r2SCAN+rVV10 gives BeO in the flat-layer P6_3/mmc-type hexagonal structure (planarity imposed), 41.7% of cation sites occupied by Zn (relaxed lattice parameters and positions (zero stress), one Be₂₈Zn₂₀O₄₈ SQS, no configurational averaging) an ECN of Be of 3.2, a mean interatomic distance from Be to its bonded neighbors of 1.616 Å, an ECN of Zn of 3.8, a mean interatomic distance from Zn to its bonded neighbors of 1.944 Å, an ECN of O of 2.5 and a mean interatomic distance from O to its bonded neighbors of 1.661 Å.